Computed values

SnPd3Ti in #63 by r²SCAN => unscreened free-carrier plasma energy ħω_p 3.71 eV, minimum unscreened ħω_p over polarizations 1.71 eV, position of the lowest plasmon resonance 12.36 eV, total solar absorptance of an opaque surface 46 %, fraction of daylight transmitted by a 10-nm-thick film 22 %, hyperbolic window width 0.00 eV
Al4Pt3La2Si2 in #65 by r²SCAN => abs. cross section per particle volume (small sphere in water, 400–700 nm) 22 μm²/μm³, abs. cross section per particle volume (small sphere in water, 700–1350 nm) 6.6 μm²/μm³
Ti2PaCeO8 in #82 by r²SCAN => magnetic moment at the Ce site 0.81 μ_B, magnetic moment at the Pa site 0.09 μ_B
Mn3Cs2Br8 in #12 by r2SCAN+U+rVV10 => VB1–VB2 splitting in the spin channel of the VBM 0.03 eV
BaLa3Ir in C2/m by r²SCAN => formation energy per atom -0.37 eV atom⁻¹
C12H14AgF6N6Sb in #15, 121Sb nuclear gamma resonance (NGR) spectrum by r2SCAN+rVV10 => Sb Mössbauer isomer shift with respect to InSb 9.85 mm/s, quadrupole coupling eQV_zz at the Sb site -0.99 mm/s, Vzz at the Sb nucleus 2.25 ×10²¹ V/m², electric field gradient asymmetry η at the antimony nucleus 0.53
Zr5InS8 in #8 by r²SCAN => cell volume per atom 22.3 Å³ per atom
In3AgP2Se2 in #115 by r2SCAN+rVV10 => centroid of the occupied P 3p PDOS (E_VBM = 0) -3.00 eV, Se 4p PDOS per atom integrated over occupied states 4.7, centroid of the occupied Se 4p PDOS (E_VBM = 0) -2.86 eV
C16H24CdN8O8 in P-1 by r2SCAN+rVV10 => n-type DOS effective mass 5.0 m0, 300 K effective density of conduction-band states NC 2.8e+20 cm⁻³, energy separation to the next conduction band 0.08 eV, hole effective mass 5.5 m0, density-of-states mass md* for holes 6.2 m0, NV (300 K) 3.9e+20 cm⁻³
BaCuPO4Cl in #19 by r²SCAN => elastic stiffness constant C11 124 GPa, elastic stiffness constant C12 41.7 GPa, elastic stiffness constant C13 34.5 GPa, elastic stiffness constant C22 86.9 GPa, elastic stiffness constant C23 47.3 GPa, elastic stiffness constant C33 101 GPa
FrCrF5 in Pnma by r2SCAN+U => E above hull 0.0 meV/atom, density 4.92 g/cm3, E_form (SOC) -2.872 eV atom⁻¹
Y8Si5As in #82 by r²SCAN => D(EF) 0.76 per eV per atom
In7Ni5Ca in #44 by r²SCAN => Ni 3d PDOS per atom integrated over occupied states 8.9, band center ε_3d − EF of occupied Ni states -1.62 eV, In 5s PDOS per atom integrated over occupied states 1.1, band center ε_5s − EF of occupied In states -5.94 eV, In 5p PDOS per atom integrated over occupied states 2.3, band center ε_5p − EF of occupied In states -3.55 eV
normal spinel Fe2ZnO4 by r2SCAN+U => max. atomic-sphere spin moment ms 4.01 μ_B, stabilization energy of the best altermagnetic state over the best competing magnetic state -15 meV per magnetic atom [expt.: ordered moment 4 μB (for Fe, 4.2 K)]
HgPtPu in #63 by r²SCAN => size of the spin moment per plutonium atom with spin-orbit interaction included 4.64 μ_B
ZnY6Se2S3 in #12 by r²SCAN => average Bader volume of Y 16.0 Å3, average Bader volume of Zn 31.6 Å3, average Bader volume of Se 30.9 Å3, average Bader volume of S 28.1 Å3